Simulation summary

RPBE on r²SCAN+rVV10 geometries predicts that a RhAl/HfO2/RhAl capacitor (polar Pca2_1 (001) film, (110) electrodes, short-circuited) (8 cation planes thick, CsCl-type RhAl strained to fit the film, abrupt single-domain model, polarization counted from cubic fluorite, polarized from bottom to top, with one O moved from the film's outermost layer into the electrode at the bottom interface, one per 79 Å², neutral cell) (remark: the same calculation in r2SCAN+rVV10 missed its lab check; an electrode reconstructed) has an energy with that O displaced into the electrode, relative to leaving it in place of 2.39 eV.
LDA on r²SCAN+rVV10 geometries gives a shorted capacitor of polar (Pca21) Hf0.5Zr0.5O2 (001) between Ta-ended TaC(111) electrodes (8 cation planes thick, ordered alloy, rock-salt TaC strained to fit the film, abrupt single-domain model, polarization counted from cubic fluorite, polarized from bottom to top, with one O moved from the film's outermost layer into the electrode at the bottom interface, one per 79 Å², neutral cell) (remark: the same calculation in r2SCAN+rVV10 missed its lab check) an energy with that O displaced into the electrode, relative to leaving it in place of 6.99 eV.